compound  symmetry  measured  functional  result
Mg2IrGe  P63/mmc  -  r2SCAN  reflectance (450 nm) 48 %; reflectance (550 nm) 51 %; reflectance (633 nm) 51 %; reflectance (650 nm) 51 %
FeIrPdRh  P4mm, No. 99  -  r2SCAN  resistivity times mean free path along worst axis 22.0 ×10⁻¹⁶ Ω m²
Hg2O3Te  Pma2, No. 28  density = 8.12 g/cm³ (magnolite, X-ray)  r2SCAN+rVV10  density 8.21 g/cm³
DyNbO4  I41/a  -  r2SCAN  electron mass (in the ab plane) 2.1 m_e; electron mass (along c) 27 m_e
LiNdBe2H8  P-3  -  r2SCAN  nearest neighbours (Be–H) 1.40 Å; nearest neighbours (Li–H) 1.91 Å; nearest neighbours (Nd–H) 2.34 Å
BiLa4Se2Si  P2/m, No. 10  -  r2SCAN+rVV10  wavelength (dip in reflectance) 620 nm; reflectance (dip in reflectance) 30 %
CLa3Te  Pnma, No. 62  -  r2SCAN+rVV10  resistivity times mean free path along worst axis 106 ×10⁻¹⁶ Ω m²; spin polarisation of current 93 %
BaNiO5Tm2  Immm, No. 71  -  r2SCAN+U shifted to the HSE06 gap  refractive index at 589 nm (along a) 2.05; refractive index at 589 nm (along b) 2.03; refractive index at 589 nm (along c) 2.07